Compound & Symmetry & System & Theory & Remark & Result \\
\hline
tetragonal Au3GaSb2 & I4/mmm, no. 139 & - & PET-OMat-S (machine-learned potential) & - & stiffness matrix element C44 0.76 GPa; Poisson's ratio (Voigt–Reuss–Hill average) 0.442 \\
AlB3N4 & P-43m & -3% uniaxial strain along [111] & GGA-PBEsol & - & volume per atom 6.8 Å³ per atom \\
orthorhombic AlAs2B & Pmm2, no. 25 & - & r²SCAN & - & softest optical mode frequency at q = 0 (negative if unstable) 78.99 1/cm \\
tetragonal OPb5Sb2Te & P4/mmm, no. 123 & - & DFT-LDA & - & enthalpy of formation -0.30 eV per atom \\
W5Ru3 & Cmmm & - & HSE & - & density of states N(E) averaged over approximately E_F ± 0.2 eV 0.344 states/eV per atom; G_Hill 149.9 GPa; Hill-averaged Young's modulus 389.8 GPa; Poisson's ratio (Voigt–Reuss–Hill average) 0.300; polycrystalline longitudinal sound velocity 5.572 km s⁻¹; isotropic aggregate V_S 2.976 km s⁻¹ \\
orthorhombic Al3Ni5 & Cmmm, no. 65 & - & r2SCAN+rVV10 & - & density of states N(E) averaged over approximately E_F ± 0.2 eV 0.469 states/eV per atom \\
rhombohedral Cd3S2Se & R3m, no. 160 & - & r²SCAN & - & calculated E_g^dir 1.184 eV \\
orthorhombic Au2Rb2SSe & Amm2, no. 38 & - & optB88-vdW & - & volume per atom 31.4 Å³ per atom \\
WMoRh2 & Cmmm & - & OFR2 & - & calculated energy band gap 0.00 eV \\
SrMgGaAl2 & Imm2 & - & MS0 & - & density of states N(E) averaged over approximately E_F ± 0.2 eV 0.247 states/eV per atom \\
Ba2Sr2Mg4Si3Ge & I4mm & - & optB86b-vdW & doubtful: it includes the strain energy of another functional's geometry & enthalpy of formation -0.49 eV per atom \\
tetragonal CoCuHfSi2 & I-4m2, no. 119 & on the lattice of HfRhCuSi2 & HSE & - & calculated energy band gap 0.00 eV \\
MgTiF6 & R-3 & - & GGA-PBEsol & - & softest optical mode frequency at q = 0 (negative if unstable) 14.14 1/cm \\
rhombohedral As2In7P2Sb3 & R3m, no. 160 & -2.4% uniaxial strain along [0001] & r²SCAN & - & softest optical mode frequency at q = 0 (negative if unstable) 22.74 1/cm \\
CuAu-ordered GaInSb2 & P-4m2, no. 115 & 1 + 1 superlattice & GGA-PBEsol & - & volume per atom 31.5 Å³ per atom \\
trigonal AsGa2N & P3m1, no. 156 & +1% biaxial strain in the (0001) plane & SCAN & - & volume per atom 16.9 Å³ per atom \\